Within DFT (r2SCAN), 2D Sn2SSe (SnS prototype), top Sn+S, bottom Sn+Se (polar distortion along the in-plane diagonal, lattice fully optimized) (remark: not checked against measurements) is found to have an E − E_polar of 43.85 meV per 4-atom cell.
H3PO4-mediated hydrolytic Ge–Ge scission of Ge(GeH3)2(OH)-GeH3, a cluster model for germanium, in water (direct reaction in 1 M etchant without forming an adduct, 3 extra explicit solvent waters) was studied in ωB97M-V/C-PCM//B3LYP-D4 (remark: this method missed its lab check; ωB97M-V's barriers for Ge and SiGe are far above those from measured etch rates), where its ΔG‡ at 25 °C (maximum rise in G from the reactants or any prior minimum) equals 163.1 kJ/mol and its log10 of the reaction rate per bond in 1/s from the Eyring equation at 25 °C with 1 M etchant equals -15.8.
Within r2SCAN+rVV10, the band of the Hf-Cl stretch of Cl bonded to Hf (mixed with the motion of the slab's own bonds; 2 modes per cell) at the reacting site after the step O-H* + HfCl4 → O-HfCl3* + HCl on fully OH-passivated Si(111) (one group on each first-layer atom) (computational cell 1.2 nm² in area) (remark: an idealized termination; the product may have lower forms; less sure, as it couples to atoms that were held) is found to have a relative contribution of the named vibration to the band of 59 %.
a Si vacancy near the Al2O3/Si(001) interface (8.6 Å into the Si from interface 2, the lower (001) face of Si against Al2O3, at a site bonded to 4 Si) was studied in HISS (remark: one site in one model; one charge is only metastable; a nearby site is lower; a lower state of another sort isn't counted; the same calculation in HSE06 missed its lab check), where its +2/+1 CTL with respect to the VBM of Si equals -0.10 eV.
An O atom (neighbours Ga at 1.77 Å (which has 3 O), Zn at 1.96 Å (4 O), In at 2.19 Å (5 O); 3.48 Å from the defect) at an O vacancy (charge +2; the missing O was bonded to 1 Ga and 2 Zn; nearest metals Zn at 2.2 Å, Ga at 2.7 Å, Zn at 2.8 Å, Zn at 3.0 Å and Ga at 3.5 Å) in amorphous InGaZnO4 generated with a cooling rate of 3 K/ps was studied in r2SCAN with half a core hole (remark: such values missed their lab check; a learned potential made the glass; includes a lasting rearrangement of the glass), where its O K-edge NEXAFS onset shift referenced to the same atom without the defect equals 0.04 eV and its ΔE_centroid (O K-edge XAS, relative to the same atom without the defect) equals -0.17 eV.
a single V adatom on Al(100) was studied in r2SCAN+rVV10, where its ΔEex (exchange with a surface atom) equals -0.819 eV.
WZ AlN(0001) between (0001)-oriented ruthenium plates with no voltage across them (8 cation planes thick, hcp Ru strained to fit the film, abrupt single-domain model, with 1/3 H added for each outermost cation at its top interface, polarized away from the top interface) was studied in LDA on r2SCAN+rVV10 geometries (remark: not checked against measurements; sensitive to the k-mesh; sensitive to the k-mesh in the reference capacitor), where its Φn(top interface) − Φn(stoichiometric top interface) equals 0.04 eV.
Within r2SCAN+rVV10, layered hexagonal Al0.75Sc0.25N kept flat, O substituting on 6.25% of the anion sites, with vacancies on 2.08% of the cation sites compensating (in-plane cell vectors of the wurtzite phase's (0001) plane scaled by -1% biaxial strain, one special quasi-random Al35Sc12N45O3 cell) is found to have a cell volume divided by the number of cation sites of 19.89 Å3, a c/a of 1.417 and an average biaxial film stress σf (compressive negative) of -32.7 GPa.